First-principles data

## Ru2HfVN4 (R3m)
PBEsol results
formation energy from the elements: -0.53 eV per atom

## AgInSn (F-43m)
HSE06 results
formation energy from the elements: 0.02 eV per atom

## Ba2SrCdTe4 (Imma), Imma order with 62% unlike pairs
r2SCAN results
formation energy from the elements: -1.59 eV per atom

## CaIn2PbCl6 (R3)
LDA results
remark: doubtful: it includes the strain energy of another functional's geometry
formation energy from the elements: -1.46 eV per atom

## NaSbO2 (C2/c)
MACE-MPA-0 (machine-learned potential) results
formation energy from the elements: -1.65 eV per atom

## TaWCo3Ni3 (Amm2)
rMS-RPBEl results
remark: doubtful: it includes the strain energy of another functional's geometry
formation energy from the elements: -0.17 eV per atom

## Sc4Ir2Mg (R-3m)
r2SCAN results
formation energy from the elements: -0.74 eV per atom

## TaCoNi2Al4 (P4/mmm)
MS-PBEl results
remark: doubtful: it includes the strain energy of another functional's geometry
formation energy from the elements: -0.44 eV per atom

## ordered Ga0.2In0.6Al0.2N (Imm2)
r2SCAN results
formation energy from the elements: -0.45 eV per atom

## Ni3GeTe2 (P63/mmc)
LDA results
remark: doubtful: it includes the strain energy of another functional's geometry
formation energy from the elements: -0.21 eV per atom

## Ag3NbSeTe3 (R3m)
PBEsol results
formation energy from the elements: -0.25 eV per atom

## In5BAs4Sb2 (P3m1)
PBEsol results
formation energy from the elements: 0.11 eV per atom